formula	space group	case	method	remark	result
Li2Ti3O7	P21/m	Nb substituting for Ti (site 3 of 3), 1 in 12	PBEsol	doubtful	net spin moment of the cell 0.331 μB; largest spin moment on one atom 0.054 μB
Al₅Sb₃Te₃	#6	P substituting for Te (P(Te)) (2-fold site), substitution level 1/9	PBEsol	-	net spin moment of the cell 1 μB; largest spin moment on one atom 0.323 μB
pseudowollastonite-type SrSiO₃	-	Au substituting for Si (Au(Si)) (site 2 of 2), substitution level 1/6	MS0	-	net spin moment of the cell 1 μB; largest spin moment on one atom 0.322 μB
Ga₂In₆TeSe₇	-	Hg substituting for In (Hg(In)) (site 3 of 6) in a sheet, substitution level 1/12	r²SCAN	-	net spin moment of the cell 1 μB; largest spin moment on one atom 0.090 μB
Sr2ZrPbO6	P21/c	Bi substituting for Zr, 1 in 4	PBEsol	doubtful: the moment doesn't fit the electron count, so bands are partly filled on this k-mesh	net spin moment of the cell 0.778 μB; largest spin moment on one atom 0.094 μB
NbLaBa₂O₆	#12	P substituting for O (P(O)) (5-fold site), substitution level 1/24	r²SCAN	-	net spin moment of the cell 1 μB; largest spin moment on one atom 0.497 μB
Ni₂MgO₅	#20	neutral O monovacancy (V(O)) (next to 2 Mg and 2 Ni), 32 atoms/cell	HISS	-	net spin moment of the cell 0.000 μB
HMnCl₃	#2	neutral Mn monovacancy (V(Mn)), 30 atoms/cell	TASK	not the ground state	net spin moment of the cell 23 μB; largest spin moment on one atom 4.578 μB
B1 CdSe	-	Cr substituting for Cd (Cr(Cd)), substitution level 1/27	r2SCAN+rVV10	doubtful: the moment doesn't fit the electron count, so bands are partly filled on this k-mesh	net spin moment of the cell 3.231 μB; largest spin moment on one atom 3.162 μB
MgCoCrS4	Imma	neutral Co vacancy, 28-atom cell	r²SCAN	-	net spin moment of the cell 9 μB; largest spin moment on one atom 2.509 μB
Tl₂ScLaSe₄	#10	Cd substituting for Tl (Cd(Tl)) (site 2 of 2), substitution level 1/8	MS-B86bl	-	net spin moment of the cell 1 μB; largest spin moment on one atom 0.248 μB
TaGaO₄	#30	neutral Ta monovacancy (V(Ta)), 24 atoms/cell	PBEsol	-	net spin moment of the cell 5 μB; largest spin moment on one atom 0.888 μB
VLaO₄	#14	H substituting for O (H(O)) (site 1 of 4), substitution level 1/16	PBEsol	-	net spin moment of the cell 1 μB; largest spin moment on one atom 0.592 μB
tetragonal PbO	-	Ir substituting for Pb (Ir(Pb)), substitution level 1/16	LDA	-	net spin moment of the cell 1 μB
altaite (PbTe)	-	Mn substituting for Pb (Mn(Pb)), substitution level 1/16	r²SCAN	-	net spin moment of the cell 5 μB; largest spin moment on one atom 4.671 μB
InScS₃	#9	Cl substituting for S (Cl(S)) (next to 2 In and 1 Sc), substitution level 1/18	LDA	doubtful	net spin moment of the cell 0.000 μB; largest spin moment on one atom 0.000 μB